compound & space group & case & functional & result \\
\hline
rhombohedral perovskite GaLaO$_3$ & - & +2.4% biaxial strain in (0001), no Poisson relaxation & r2SCAN & lowest optical phonon at the zone centre (negative if imaginary) 55.93 cm⁻¹ \\
RuCo$_3$Si$_4$ & R3, #146 & - & PBE & lattice constant a 6.382 Å; lattice constant c 7.871 Å; density 7.002 g/cm³; mean distance to the nearest neighbour 2.324 Å; shortest distance from Co to its first shell of neighbours 2.307 Å; longest distance from Co to its first shell of neighbours 2.819 Å \\